Computed values

Calculations on hexagonal AuLa (#194) (using the LaPt cell parameters) with r²SCAN yield a mean NN distance of 2.950 angstrom and a mean Au-site bond distance (CN = 8) of 2.992 angstrom.

Calculations on cubic hafnium(IV) silicate (#216) (+2.4% [110] uniaxial strain) with GW (G₀W₀@PBE) yield a calculated minimum direct band gap of 7.010 eV.

With TASK, we obtain for CuAl2S3I (Cm) a calculated band gap Eg of 2.67 eV.

With rev-vdW-DF2, we obtain for trigonal NbZr2Se2Te4 (#156) a near-Fermi-level density of states (DOS, window half-width ≈ 0.2 eV) of 0.461 states/eV per atom.

With PBEsol+SOC, we obtain for Mn2PtPdNi2 (P4/mmm) (at 6 GPa) a magnetic moment per atom of 1.45 Bohr magnetons per atom.

Calculations on monoclinic Ti3V2Si4 (#14) ((001)-plane biaxial strain: +1.5%, cell clamped out of plane) with r²SCAN yield a near-Fermi-level density of states (DOS, window half-width ≈ 0.4 eV) of 0.508 states/eV per atom, an E(ε) − E(0) of 7.659 meV per atom and an average in-plane stress (tensile positive) of 5.638 GPa.

Calculations on triclinic Al2AgCuTe4 (#1) ((001) plane strained biaxially by +3%) with SCAN0 yield a calculated band gap Eg of 1.52 eV.

Calculations on tetragonal Al5Pt2Co2Rh (#123) with HSE (remark: doubtful) yield a G_VRH of 79.85 GPa, a Young's modulus E in the Hill approximation of 207.2 GPa, a C11 of 225.5 GPa, a C12 of 152.0 GPa, a C13 of 129.8 GPa and a C33 of 263.5 GPa.

Calculations on orthorhombic CoPtFe3Mn (#25) with PET-OMat-S (machine-learned potential) yield a G_VRH of 85.46 GPa, a Young's modulus E in the Hill approximation of 119.0 GPa, a polycrystalline Poisson's ratio ν (Hill average) of -0.304, a vL (polycrystal) of 3.505 km s⁻¹, an aggregate shear-wave velocity VS of 2.752 km s⁻¹ and a Debye characteristic temperature from elastic data of 384.5 K.

With r²SCAN, we obtain for SnGe4Pb (P3m1) a ρ_calc of 6.137 g/cm³, a mean NN distance of 2.572 angstrom, an a-axis length of 4.277 angstrom, a c of 10.53 angstrom and a mean Pb-site bond distance (CN = 4) of 2.686 angstrom.

Calculations on tetragonal ZnNi5Fe2 (#139) with GGA-PBEsol yield a formation enthalpy of -0.09 eV atom⁻¹.

Calculations on Ni3In2Se2 (R-3m) (-1% biaxial strain in the (0001) plane) with r²SCAN yield a near-Fermi-level density of states (DOS, window half-width ≈ 0.2 eV) of 0.510 states/eV per atom, an E(ε) − E(0) of 1.651 meV per atom and an average in-plane stress (tensile positive) of -1.462 GPa.